Q: What does r²SCAN give for orthorhombic rubidium copper hydride (RbCu<sub>2</sub>H<sub>3</sub>) in Cmcm?
A: The band gap E<sub>g</sub> neglecting spin-orbit coupling (r2SCAN) is 1.92 eV.

Task: estimate the r²SCAN result for monoclinic niobium oxide (NbO<sub>2</sub>) in P2<sub>1</sub>/c.
Answer: band gap E<sub>g</sub> neglecting spin-orbit coupling (r2SCAN) 0.41 eV
In experiments on NbO2 (I41/a), the band gap is 0.88 eV.

Task: estimate the r²SCAN result for beta-LiNaO<sub>4</sub>S.
Answer: band gap E<sub>g</sub> neglecting spin-orbit coupling (r2SCAN) 6.51 eV

Q: What does r²SCAN give for tetragonal potassium calcium phosphide (KCaP) in P4/nmm?
A: The band gap E<sub>g</sub> neglecting spin-orbit coupling (r2SCAN) is 2.25 eV.

Task: estimate the r²SCAN result for rhombohedral H<sub>2</sub>O<sub>3</sub>Si<sub>2</sub> in R-3.
Answer: band gap E<sub>g</sub> neglecting spin-orbit coupling (r2SCAN) 6.92 eV

Q: What does r²SCAN give for hexagonal Fr<sub>3</sub>IO in P6<sub>3</sub>/mmc?
A: The band gap E<sub>g</sub> neglecting spin-orbit coupling (r2SCAN) is 1.86 eV.

Task: estimate the r²SCAN result for C10H8Cl2Cu2N2 in P21/c.
Answer: band gap E<sub>g</sub> neglecting spin-orbit coupling (r2SCAN) 0.87 eV

Q: What does r²SCAN give for PbBi6S10 in R-3m?
A: The band gap E<sub>g</sub> neglecting spin-orbit coupling (r2SCAN) is 0.96 eV.

Q: What does r²SCAN give for orthorhombic potassium thallium copper chloride (KTlCu<sub>2</sub>Cl<sub>4</sub>) in I222?
A: The band gap E<sub>g</sub> neglecting spin-orbit coupling (r2SCAN) is 2.72 eV.

Q: What does r²SCAN give for MgGaIO6 in P-31c?
A: The band gap E<sub>g</sub> neglecting spin-orbit coupling (r2SCAN) is 3.12 eV.

Task: estimate the r²SCAN result for monoclinic K<sub>2</sub>O<sub>15</sub>Si<sub>6</sub>Ti in P2<sub>1</sub>.
Answer: band gap E<sub>g</sub> neglecting spin-orbit coupling (r2SCAN) 4.06 eV

Task: estimate the r²SCAN result for trigonal sodium indium fluoride (NaInF<sub>4</sub>) in P3<sub>1</sub>.
Answer: band gap E<sub>g</sub> neglecting spin-orbit coupling (r2SCAN) 5.15 eV

Q: What does r²SCAN give for monoclinic strontium arsenide (SrAs<sub>2</sub>) in P2<sub>1</sub>/c?
A: The band gap E<sub>g</sub> neglecting spin-orbit coupling (r2SCAN) is 0.76 eV.

Task: estimate the r²SCAN result for tetragonal strontium aluminum tantalum oxide (Sr<sub>2</sub>AlTaO<sub>6</sub>) in P4/mmm.
Answer: band gap E<sub>g</sub> neglecting spin-orbit coupling (r2SCAN) 1.49 eV

Task: estimate the r²SCAN result for orthorhombic strontium mercury fluoride (Sr<sub>2</sub>HgF<sub>6</sub>) in Immm.
Answer: band gap E<sub>g</sub> neglecting spin-orbit coupling (r2SCAN) 3.65 eV

Q: What does r²SCAN give for monoclinic K<sub>2</sub>Mg<sub>2</sub>O<sub>6</sub>Po in C2/m?
A: The band gap E<sub>g</sub> neglecting spin-orbit coupling (r2SCAN) is 2.36 eV.